Computed values

Ru₂Al₃ (I4/mmm), point defect Al_{Ru} by RPBE + defect scattering theory (remark: not checked against measurements) → residual resistivity in the dilute limit (averaged over directions) 44.7 μΩ cm per at.%
wurtzite GaN with Lu on 33.3% of the cation sites, (0001) film at -2% biaxial strain, one quasi-random Ga32Lu16N48 cell by LDA (remark: not checked against measurements) → lattice constant a 3.260 Å, lattice constant c 5.328 Å
gaseous Cr(dmap)3, dmap: 1-dimethylamino-2-propoxo by PBE0-D3(BJ) → energy of the broken-symmetry doublet relative to the quartet 75.8 kJ/mol
the reaction WCl4* → WCl3* + Cl* on W(110) by harmonic transition-state theory on r²SCAN+rVV10//rev-vdW-DF2 (remark: the same calculation in rev-vdW-DF2 missed its lab check on barriers; further bonds break past the saddle) → log10 of the forward rate constant in s⁻¹ (200 °C) 12.8, log10 of the forward rate constant in s⁻¹ (300 °C) 12.8, log10 of the forward rate constant in s⁻¹ (400 °C) 12.8, log10 of the backward rate constant in s⁻¹ (300 °C, per site at unit coverages) 7.7
organosilicate glass (SiCOH) with two methyl groups to three Si (modelled as Si27C18O45H54), one N2 molecule, at one cell's lowest site, centred 3.1 Å from the nearest atom of the undisturbed glass, closest contact N to H 2.91 Å by r²SCAN+rVV10 (remark: not checked against measurements; the glass is a bond-switching model) → solution energy (from the free gas, negative if bound) -0.19 eV, zero-point correction to the solution energy 0.01 eV
Si2N2O (Cmc21), O on N's site next to a vacancy of Si, in its lowest form at each charge by HSE06 (remark: not checked against measurements) → relaxation volume (charge +1, Fermi level at the valence band top) -10.8 Å³, relaxation volume (charge +1, Fermi level at the conduction band bottom) -1.5 Å³, slope of the formation energy with tensile biaxial strain in the (001) plane (charge +1, Fermi level at the valence band top) 311 meV/%, slope of the formation energy with tensile strain under uniaxial stress along [100] (charge +1, Fermi level at the valence band top) 105 meV/%
cyclo-CCHCHCHCHCH_ads at the Pt(111) surface by optB88-vdW//rev-vdW-DF2 (remark: the same calculation in rev-vdW-DF2 missed its lab check) → formation energy (against CH4(g) and H2(g)) 5.84 eV
the reaction Ti(NH)Cl4* → TiCl4* + NH* on N/Ti-terminated TiN(100) by harmonic transition-state theory on r²SCAN+rVV10//rev-vdW-DF2 (remark: the same calculation in rev-vdW-DF2 missed its lab check on barriers; the barrier may be too low, as DFT didn't follow the whole path) → log10 of the forward rate constant in s⁻¹ (200 °C) -10.0, log10 of the forward rate constant in s⁻¹ (300 °C) -6.0, log10 of the forward rate constant in s⁻¹ (400 °C) -3.2, log10 of the backward rate constant in s⁻¹ (300 °C, per site at unit coverages) -3.3
alpha-quartz SiO₂ (P3₂21), point defect Cᵢ, charge -1, spin 1/2, about C1 symmetry, nucleus: O with 2 Si at 1.62 to 1.63 Å, 2.76 Å from the atom with the most spin by HSE06 → principal ¹⁷O hyperfine value (smallest in size) -2.19 MHz, principal ¹⁷O hyperfine value (middle in size) -2.29 MHz, principal ¹⁷O hyperfine value (largest in size) -8.81 MHz, core-polarization part of the isotropic ¹⁷O hyperfine coupling 1.50 MHz
Ga₂O₃ (amorphous), Ga atom (neighbours O at 1.89, 1.90, 2.00, 2.01 and 2.06 Å; nearest metal Ga at 2.96 Å; 2.02 Å from the defect) at an O vacancy (charge +1; the missing O was bonded to 3 Ga; nearest metals Ga at 1.7 Å, Ga at 1.9 Å, Ga at 2.0 Å, Ga at 3.1 Å and Ga at 3.4 Å) by HSE06 on r²SCAN geometries (remark: a learned potential made the glass; this form is never the stable one in HSE06) → net s spin on the atom (in its PAW sphere) 0.007 electrons, net p spin on the atom (in its PAW sphere) 0.007 electrons, net d spin on the atom (in its PAW sphere) 0.005 electrons
the gas-phase dissociation InBr⁻ → In + Br⁻ by ωB97M-V//ωB97X-D3(BJ) (remark: not checked against measurements) → dissociation energy at 0 K 1.08 eV
bare W(110) versus amorphous Si₃N₄ with 4.3 NH₂ and 4.3 NH per nm², initial uptake of WCl5 after the inhibitor acetic acid (100 Pa; a full layer wherever it stays), 10 Pa precursor partial pressure by transition-state theory on optB88-vdW//r²SCAN+rVV10 (no better than guessing on published processes) (remark: r2SCAN+rVV10 missed its lab check on sticking probabilities; first steps on ideal surfaces, not a film's selectivity; one patch of a glass that a learned potential made; the limits are for a further step that takes 1 s or no time; the slab has a lower form; this approach missed its lab check on selectivity; uptake on Si3N4 may be too low; uptake on W(110) may be too low) → lower limit of log10 of the uptake rate on W(110) over that on Si3N4 (250 °C) -28.1, lower limit of log10 of the uptake rate on W(110) over that on Si3N4 (400 °C) -21.9, upper limit of log10 of the uptake rate on W(110) over that on Si3N4 (250 °C) -22.3, upper limit of log10 of the uptake rate on W(110) over that on Si3N4 (400 °C) -17.1